We ran r²SCAN on orthorhombic Al1 Pt9 Y2 [Cmmm] and found that its resistivity–mean free path product along the worst axis is 16.9 ×10⁻¹⁶ Ω m².
When monoclinic Ba2 Ca2 Rh1 [C2/m] is calculated with r²SCAN+rVV10, the single-crystal elastic constant C46 is 1.3 GPa.
When CaLa3Te4 [Cmmm] is calculated with r²SCAN+rVV10, the Ca–Te nearest-neighbor distance is 3.16 Å and the La–Te nearest-neighbor distance is 3.22 Å.
When orthorhombic Li1 Mg1 Pa1 S4 [Imma] is calculated with r²SCAN, the atomic volume is 23 Å³/atom.
When monoclinic C2 Cs1 Eu1 O6 [C2/c] is calculated with r²SCAN, the E above hull is 0.0 meV per atom, the E_coh per atom is 5.65 eV atom⁻¹ and the crystal density is 4.49 g/cm3.
When Zr2Au3 [P4/nmm] is calculated with r²SCAN, the ε′(633 nm) is 10 and the imaginary part of the dielectric constant at a wavelength of 633 nm is 24.
When tetragonal Au2 Pd1 Y3 [P4/mmm] is calculated with r²SCAN, the EFG Vzz (Pd) is -0.33 ×10²¹ V/m², the electric field gradient asymmetry η at the palladium nucleus is 0.00, the Pd quadrupolar coupling magnitude is 5.31 MHz and the highest nuclear quadrupole resonance frequency of palladium is 1.59 MHz.
We ran r²SCAN on triclinic F14 K4 Sb2 Sn1 [P-1] and found that its me* (13° from [100]) is 1.0 mₑ, its effective electron mass at 13° to the ab-plane normal is 1.3 mₑ and its effective electron mass at 3° to the b* axis is 33 mₑ.